First-principles data

- In2ZnS4 [P2/m, no. 10]: r²SCAN+rVV10 conduction-band effective mass at 2° from the c axis 0.23 mₑ, effective electron mass m*_e (⊥ to that direction) 0.20 mₑ
- Y6P2NS3 [C2/m]: r2SCAN V/N 21 Å^3/atom
- Rh4ScSi2 [Pnma, no. 62]: r2SCAN elastic stiffness constant C11 311 GPa, elastic stiffness constant C12 164 GPa, elastic stiffness constant C13 179 GPa, elastic stiffness constant C22 327 GPa, elastic stiffness constant C23 166 GPa, elastic stiffness constant C33 298 GPa
- BaVO6As [P21/c, no. 14]: r2SCAN K/G 2.09, P-wave velocity V_P 4.81 km/s, shear wave velocity 2.60 km/s, Debye-averaged speed of sound 2.90 km/s, Debye temperature 354 K, glass limit of κ_lat 0.94 W/m-K